Simulation summary

We ran HSE06 on r2SCAN geometries on diamond (space group Fd-3m) doped with 1.56 at.% substitutional bismuth on carbon sites (2.8×10²¹ atoms/cm³) (periodic array of neutral dopants, at the undoped r2SCAN lattice, no spin-orbit coupling) (remark: this method missed its lab check) and found that its computed change in the band gap (undoped host with as many electrons in jellium) is -0.071 eV, its optical effective mass (undoped host with as many electrons in jellium) is 0.419 m_e and its unscreened plasma energy (undoped host with as many electrons in jellium) is 3.02 eV.